DFT results

- (010) monoclinic Zr<sub>2</sub>Ti<sub>3</sub>Ge<sub>4</sub> surface (P2<sub>1</sub>/c, monoclinic), 3.4 Å film: hybrid DFT (HSE06) E<sub>vac</sub> − E<sub>F</sub> 3.39 eV